Computed values

Compound, Space group, Theory, Result
Ti2Rh2Au, P4/mbm, r2SCAN, spectral position of the reflectivity minimum 700 nm; reflectivity at the dip wavelength 50 %
La8CoAg2, C2/m, r2SCAN, orbital-resolved DOS at E_F for La 5d (eV⁻¹ per La atom) 0.84; orbital-resolved DOS at E_F for La 4f (eV⁻¹ per La atom) 0.10; orbital-resolved DOS at E_F for Co 3d (eV⁻¹ per Co atom) 0.37; orbital-resolved DOS at E_F for Ag 4d (eV⁻¹ per Ag atom) 0.044
Sn15Os3O14, Cm, r2SCAN, Sn–O nearest-neighbor distance 2.03 Å; Sn–Os nearest-neighbor distance 2.54 Å
In7Sn3, C2/m, r2SCAN, average Bader charge of In 0.09 e; average Bader charge of Sn -0.21 e
AmSbO4, P21/c, r2SCAN, "occupation n_5p per Sb atom 1.1; antimony 5p band centre (filled states only, valence band top at zero) -6.66 eV; occupation n_2p per O atom 4.9; oxygen 2p band centre (filled states only, valence band top at zero) -4.28 eV"
Ca2Ag2In, C2/c, r2SCAN, unscreened intraband plasma energy 3.81 eV; smallest principal value of unscreened ħω_p 3.06 eV; energy of the lowest plasmon mode 3.29 eV; transparency bandwidth above the plasmon resonance 0.00 eV; negative of the ratio of the real to the imaginary part of the permittivity at 633 nm 1.0; solar absorptivity of the opaque material 30 %
Tl2F3, C2/m, r2SCAN, "occupation n_6s per Tl atom 1.4; thallium 6s band centre (filled states only, valence band top at zero) -2.96 eV; occupation n_6p per Tl atom 0.6; thallium 6p band centre (filled states only, valence band top at zero) -2.92 eV; occupation n_2p per F atom 5.6; fluorine 2p band centre (filled states only, valence band top at zero) -2.80 eV"
C9H3Co2FO6, C2/c, r2SCAN+rVV10, maximum spin moment within an atomic sphere 2.53 μB; energy by which the best altermagnetic configuration is favored over the best non-altermagnetic one -3.0 meV per magnetic atom
rutile-type CoF2, -, r2SCAN+U, Co–F nearest-neighbor distance 2.02 Å
Y2Rh12P7, P-3, r2SCAN, shear modulus μ 81.2 GPa; modulus of elasticity 216 GPa; negative ratio of transverse to axial strain 0.33; D_calc 8.94 g cm⁻³; hydrostatic bulk modulus 210 GPa; universal anisotropy factor A_U 0.15
RaPb2S3, Immm, r2SCAN+rVV10 shifted to the HSE06 gap, long-wavelength limit of the optical refractive index n_∞ 2.92; high-frequency dielectric constant 8.54; n at 589 nm 3.42; birefringence in the long-wavelength limit 0.153; refractive-index anisotropy at 589 nm 0.497; photon energy hν at the 1 per micron onset of direct absorption 2.28 eV
CsErP2O7, P21/c, r2SCAN, hole effective mass along b 8.8 m₀; m_h at 9° to the (001) plane normal 11 m₀; hole effective mass at 9° from the a axis 39 m₀